Simulation summary

[PBEsol at r2SCAN's lattice] alpha-quartz SiO2, carbon-hydrogen pair (C_{Si}–H_{i}), charge +1, C1 symmetry, local vibrational mode: the 3rd highest of 6 (remark: its lab check passed, but had no case like this): ω_harm = 1489 cm-1
[r²SCAN] amorphous indium zinc oxide with an atomic In:Zn ratio of 1:1, O atom (bonded to 4 In; 3.98 Å from the defect) at interstitial H (charge +1; as a hydroxyl; nearest metals Zn at 2.3 Å, Zn at 2.5 Å, In at 2.6 Å, Zn at 2.9 Å and In at 2.9 Å) (remark: such values missed their lab check; a learned potential made the glass; the sign means little, as η is near 1): ¹⁷O C_Q = -2.58 MHz, quadrupolar asymmetry = 0.90
[r²SCAN] amorphous InGaZnO4 (cooled at 3 K/ps), O atom (of a hydroxyl; neighbours Zn at 1.94 Å (which has 4 O), In at 2.11 Å (5 O); H at 0.990 Å; 0.99 Å from the defect) at interstitial H (charge +1; as a hydroxyl; nearest metals Zn at 2.5 Å, In at 2.6 Å, Ga at 2.9 Å, Zn at 2.9 Å and Zn at 3.1 Å) (remark: such values missed their lab check; a learned potential made the glass; includes a lasting rearrangement of the glass): ¹⁷O C_Q = -4.58 MHz, quadrupolar asymmetry = 0.46
[rev-vdW-DF2] Al/Ni-terminated NiAl(110) with adsorbed AlClI3 (remark: an adsorbate has partly split): sum of net atomic Bader charges over the adsorbate = -0.45 e, work-function difference between the surface with and without the adsorbate, one adsorbate per 0.94 nm² = 0.05 eV, top harmonic vibrational frequency of the adsorbed species = 476 cm-1
[r2SCAN+rVV10] phosphosilicate glass with one P to eight Si (modelled as Si32P4O74), one CO2 molecule, at one cell's bottleneck, centred 2.02 Å from the nearest atom of the undisturbed glass, closest contact C to O 2.46 Å, at the transition state (remark: the glass is a bond-switching model; bonds of the glass change; what the saddle joins is unconfirmed; the barrier is only a lower bound for its path): sum of the net Bader charges of the molecule's atoms = -0.04 e, max. bond length (molecule) = 1.168 Å, maximum displacement d_max of any glass atom = 0.93 Å, strain energy stored in the glass = 0.78 eV
[PBEsol on HSE06 geometries] Si-I, niobium interstitial (Nb_{i}), charge +1, spin 1, about C3v symmetry, nucleus: Si with 4 Si at 2.35 to 2.36 Å, 5.95 Å from the atom with the most spin, mean of 6 alike (remark: sensitive to the k-mesh): ∫(ρ↑ − ρ↓) dV over the atom's Voronoi cell = 0.012 electrons
[LDA] wurtzite Al0.83Sc0.17N with 12.5% Lu on the cation sublattice, σ = 0, monodomain, single SQS configuration, Al34Sc8Lu6N48 (remark: not checked against measurements): C11 = 303 GPa, C12 = 156 GPa, C13 = 136 GPa, C33 = 213 GPa, C44 = 99 GPa
[harmonic transition-state theory on rev-vdW-DF2] surface reaction CNH2* → CNH* + H* on the Si-terminated IrSi(011) surface (axes b < a < c) (remark: this method missed its lab check on barriers): log10(kf/s⁻¹) at 200 °C = 2.8, log10(kf/s⁻¹) at 300 °C = 4.5, log10(kf/s⁻¹) at 400 °C = 5.7, log10 of the reverse rate constant in s⁻¹ at 300 °C, per site at unit coverages = 2.8
[ωB97M-V//ωB97X-D3(BJ)] the gas-phase ion-pair formation e⁻ + Hf(OMe)4(CO) → Hf(OMe)4⁻ + CO⁺ + e⁻ (remark: not checked against measurements): minimum energy thermochemically required for the reaction at 0 K = 15.09 eV
[rev-vdW-DF2] layer of C6H6 adsorbed on the (001) face of beta-Mo2N terminated by both molybdenum and nitrogen, 1.08 nm² surface supercell: work function at a coverage of 0.9 per nm² = 3.86 eV, q_Bader per adsorbate (average, 0.9 nm⁻²) = -0.86 e, work function at a coverage of 1.9 per nm² = 3.79 eV, q_Bader per adsorbate (average, 1.9 nm⁻²) = -0.89 e
[ωB97M-V//ωB97X-D3(BJ)] the gas-phase ion-pair formation e⁻ + SiI(NMe2)3 → SiI(NMe2)2⁺ + NMe2⁻ + e⁻ (remark: not checked against measurements): minimum energy thermochemically required for the reaction at 0 K = 9.38 eV
[B2GP-PLYP-D3(BJ)//ωB97X-D3(BJ)] dissociative electron attachment to gas-phase WClBr2 yielding Br⁻ and WClBr (remark: not checked against measurements; a ground state's spin is unsure): minimum energy thermochemically required for the reaction at 0 K = 0.69 eV